rev-vdW-DF2 predicts that the reaction Ru(C2H5)Cp(CO)2* + O* → Ru(CH3CH)Cp(CO)2* + OH* on Ru(10-15) (remark: this method missed its lab check) has a reaction barrier referenced to the separately adsorbed reactants of 2.55 eV.